crystal & symmetry & functional & result \\
\hline
K2SrBe2Cl8 & R-3m & r2SCAN & per-atom electron population of the occupied K(3p) states 6.0; centre of gravity of the occupied K 3p states with respect to the top of the valence band -11.47 eV; per-atom electron population of the occupied Cl(3p) states 5.6; centre of gravity of the occupied Cl 3p states with respect to the top of the valence band -1.35 eV \\
ordered Hf$_{3}$In$_{0.5}$Ga$_{0.5}$ & #123 & r2SCAN & per-atom electron population of the occupied Ga(4s) states 1.1; occupied Ga 4s band center relative to the Fermi level -7.05 eV; per-atom electron population of the occupied Ga(4p) states 2.5; occupied Ga 4p band center relative to the Fermi level -2.75 eV \\
USc$_2$K$_3$Se$_6$ & C2/m & r²SCAN+rVV10 & per-atom electron population of the occupied K(3p) states 6.0; centre of gravity of the occupied K 3p states with respect to the top of the valence band -15.00 eV; per-atom electron population of the occupied Sc(3d) states 1.6; per-atom electron population of the occupied U(6d) states 2.0; per-atom electron population of the occupied U(5f) states 3.2; centre of gravity of the occupied U 5f states with respect to the top of the valence band -0.23 eV \\
YbPd2SiP & I4mm & r2SCAN & per-atom electron population of the occupied Yb(5d) states 1.9; per-atom electron population of the occupied Yb(4f) states 13.7; occupied Yb 4f band center relative to the Fermi level -0.33 eV; per-atom electron population of the occupied Pd(4d) states 9.2; occupied Pd 4d band center relative to the Fermi level -3.82 eV; per-atom electron population of the occupied Si(3p) states 2.7 \\
HfZnIn$_{2}$ & #123 & r2SCAN & per-atom electron population of the occupied In(5p) states 2.4; occupied In 5p band center relative to the Fermi level -3.95 eV \\
Cr2TaO6 & P-31m & r²SCAN+U & per-atom electron population of the occupied Cr(3d) states 4.0; occupied Cr 3d band center relative to the Fermi level -2.93 eV; per-atom electron population of the occupied Ta(5d) states 2.3; occupied Ta 5d band center relative to the Fermi level -4.83 eV; per-atom electron population of the occupied O(2p) states 4.9; occupied O 2p band center relative to the Fermi level -3.73 eV \\
Na2Fe2OSe2 & I4/mmm & r2SCAN & per-atom electron population of the occupied Fe(3d) states 6.4; centre of gravity of the occupied Fe 3d states with respect to the top of the valence band -3.08 eV; per-atom electron population of the occupied O(2p) states 5.2; centre of gravity of the occupied O 2p states with respect to the top of the valence band -5.39 eV; per-atom electron population of the occupied Se(4p) states 5.1; centre of gravity of the occupied Se 4p states with respect to the top of the valence band -2.94 eV \\
C$_{14}$H$_{12}$Cl$_{2}$Cu$_{2}$N$_{6}$ & #15 & r²SCAN+rVV10 & per-atom electron population of the occupied Cu(3d) states 9.7; centre of gravity of the occupied Cu 3d states with respect to the top of the valence band -0.84 eV; per-atom electron population of the occupied C(2p) states 2.6; centre of gravity of the occupied C 2p states with respect to the top of the valence band -6.17 eV; per-atom electron population of the occupied N(2p) states 2.7; centre of gravity of the occupied N 2p states with respect to the top of the valence band -6.20 eV \\
Lu$_{5}$Ru$_{2}$O$_{12}$ & #12 & r2SCAN & per-atom electron population of the occupied O(2p) states 4.9; centre of gravity of the occupied O 2p states with respect to the top of the valence band -3.52 eV \\
InIrSe$_{3}$ & #148 & r2SCAN & per-atom electron population of the occupied In(5s) states 1.1; centre of gravity of the occupied In 5s states with respect to the top of the valence band -5.57 eV; per-atom electron population of the occupied In(5p) states 1.6; per-atom electron population of the occupied Ir(5d) states 7.7; centre of gravity of the occupied Ir 5d states with respect to the top of the valence band -2.71 eV; per-atom electron population of the occupied Se(4p) states 4.4 \\
La$_{2}$Zn$_{3}$Sn$_{3}$ & #47 & r2SCAN & per-atom electron population of the occupied Sn(5s) states 1.5; occupied Sn 5s band center relative to the Fermi level -7.14 eV; per-atom electron population of the occupied Sn(5p) states 2.8; occupied Sn 5p band center relative to the Fermi level -2.41 eV \\
La$_{6}$IrPd$_{3}$ & #14 & r2SCAN & per-atom electron population of the occupied Pd(4d) states 9.2; occupied Pd 4d band center relative to the Fermi level -3.53 eV \\
K$_{2}$SrCeTe$_{4}$ & #10 & r²SCAN+rVV10 & per-atom electron population of the occupied K(3p) states 6.0; centre of gravity of the occupied K 3p states with respect to the top of the valence band -13.42 eV; per-atom electron population of the occupied Ce(5d) states 2.1; per-atom electron population of the occupied Ce(4f) states 1.1; centre of gravity of the occupied Ce 4f states with respect to the top of the valence band -0.60 eV; per-atom electron population of the occupied Te(5s) states 1.8 \\
CaBi2S4 & Cmcm & r²SCAN+rVV10 & per-atom electron population of the occupied Bi(6s) states 2.0; centre of gravity of the occupied Bi 6s states with respect to the top of the valence band -10.00 eV; per-atom electron population of the occupied Bi(6p) states 2.1; per-atom electron population of the occupied S(3p) states 4.9; centre of gravity of the occupied S 3p states with respect to the top of the valence band -2.24 eV \\
Yb$_{2}$AmNbO$_{6}$ & #7 & r2SCAN & per-atom electron population of the occupied Am(5f) states 6.7; occupied Am 5f band center relative to the Fermi level -0.35 eV; per-atom electron population of the occupied Nb(4d) states 2.6; occupied Nb 4d band center relative to the Fermi level -6.55 eV; per-atom electron population of the occupied O(2p) states 4.9; occupied O 2p band center relative to the Fermi level -5.26 eV \\
Te$_{2}$O$_{3}$F$_{3}$ & #148 & r²SCAN+rVV10 & per-atom electron population of the occupied F(2p) states 5.6; centre of gravity of the occupied F 2p states with respect to the top of the valence band -3.35 eV \\